Calculated properties

r²SCAN predicts that Ba₂Sc₂O₅ in Pbam has a net magnetic moment μ of 0.0 μ_B/atom.
r²SCAN gives Sc₂TeSe₂ in Fddd a density of 4.72 g/cc, a decomposition energy (negative if stable) of 15 meV per atom and an energy of cohesion of 4.86 eV per atom.
r²SCAN gives the (210) surface of Co₂FeGa in Fm-3m a work function of 4.3 eV.
the RPA on the spins' coupling (on r2SCAN+U's orbitals) gives Fe₂O(PO₄) in C2/c an energy of antiparallel relative to parallel spins in the random phase approximation of -48 meV per magnetic atom.
HSE predicts that ordered Mg₀.₂Zn₀.₈Te in P3m1 has a calculated smallest direct band-gap energy Eg,dir of 2.27 eV and a calculated energy gap including spin-orbit interaction of 1.97 eV.
r²SCAN predicts that Ti3GeC2 in P63/mmc has a density of 5.42 g/cc, a decomposition energy (negative if stable) of -9 meV per atom, an energy of cohesion of 6.47 eV per atom and a total density of states (TDOS) at EF of 0.33 per eV per atom. Experiment gives Ti3GeC2 (P63/mmc) a density of 5.55 g/cm³.
r²SCAN predicts that YPtAs in P6₃/mmc has a formation energy of -1.4 eV per atom.
HSE gives ScSb₃Te₆ in P2₁/m a calculated E_gap of 0.5 eV.
r²SCAN predicts that the (31-2) surface of Ti₂V₃C₄ in C2/m has a work function of 4.0 eV.
r²SCAN predicts that AuBe5-type ZrNi5 in F-43m has a largest site-resolved magnetic moment of 0.70 μB, a μ_0M_s of 0.25 T, a modulus of the electron spin polarization P(EF) of 61 % and a magnetic energy difference ΔE = E_other − EFM (lowest-energy other order) of 63 meV per magnetic atom.
r²SCAN gives In3CrO6 in Ia-3 a V/N of 12 A^3/atom.
r²SCAN gives K₂Ga₃ in I4/mmm a density of 3.50 g/cc, a decomposition energy (negative if stable) of -23 meV per atom and an energy of cohesion of 2.28 eV per atom.
r²SCAN gives SrPd in Cmcm a formation energy of -0.6 eV per atom.
r²SCAN predicts that the (001) surface of Ti₃Be₂Si₃ in Cmcm has a specific surface energy of 1.9 J/m2.
r²SCAN gives Mg4Rh3Ag in R-3m a B0 of 113 GPa.
GW (G0W0 from r2SCAN) predicts that zinc blende indium(III) phosphide has a calculated E_gap of 1.4 eV. As measured, InP (F-43m) has a band gap of 1.35 eV (sphalerite, at Γ).
r²SCAN gives Ba₂O(SO₄) in I4/mcm a V/N of 19 A^3/atom.
diffusion Monte Carlo on cohesion (with LDA's fixed nodes, against r2SCAN) gives Rb₆MgBr₈ in Fm-3m a cohesive energy correction ΔE_coh from diffusion quantum Monte Carlo of 0.11 eV per atom.
HSE predicts that Li₂CaI₄ in P4₁22 has a calculated smallest direct band-gap energy Eg,dir of 5.09 eV and a calculated energy gap including spin-orbit interaction of 4.73 eV.
r²SCAN gives K₂LiRuH₆ in P-3m1 an average H₂ desorption energy for complete release of 1.26 eV per molecule and a relative mass loss Δm/m0 on full H₂ removal of 3.15 %.
r²SCAN predicts that the (011) surface of Gd₂Ni₂Al in Immm has a work function of 2.8 eV.
r²SCAN predicts that the (20-1) surface of Sr₂CuIn₃ in Cm has a specific surface energy of 0.5 J/m2.
r²SCAN predicts that Rb₂SrBe₂H₈ in R-3m has a calculated E_gap of 4.8 eV.
r²SCAN gives the (001) surface of KFe2Al3Si2O10(OH)2 in P1 (remark: may be polar) a specific surface energy of 0.7 J/m2.